crystal & space group & theory & remark & transverse speed of sound in a polycrystal [km/s] & elastic Debye temperature [K] \\
\hline
In2GeBr2I2 & C2/m & DFT (PBEsol) & - & 1.250 & 129.9 \\
AlNa2I3 & Immm, no. 71 & DFT (PBEsol) & - & 1.482 & 152.9 \\
FeMo3Al2 & P3m1 & MACE-MPA-0 (machine-learned potential) & not the ground state & 2.727 & 375.0 \\
Ga3SrBa2 & P-1, no. 2 & PET-OMAD-S (machine-learned potential) & - & 1.710 & 170.7 \\
InGaB2N4 & I-42m & DFT (PBEsol) & - & 4.846 & 766.8 \\
ordered Ba0.5Ca2.5SiO & Imm2, no. 44 & DFT (PBEsol) & - & 3.029 & 358.8 \\
Sr4Se3S & Pm-3m & PET-OMat-S (machine-learned potential) & - & 2.596 & 274.1 \\
SnInAlSrO6 & R3, no. 146 & MACE-MPA-0+D3(BJ) (machine-learned potential) & - & 3.204 & 434.5 \\
BiLi4K2Sb & Pmm2, no. 25 & HISS & - & 1.876 & 202.8 \\
Ca4TeSBr2 & P2/m, no. 10 & DFT (PBEsol) & - & 2.396 & 266.4 \\
AgScS2 & C2, no. 5 & DFT (PBEsol) & - & 2.243 & 282.1 \\
ordered ZrAl0.5In0.5 & Pmmm, no. 47 & HISS & - & 3.154 & 381.1 \\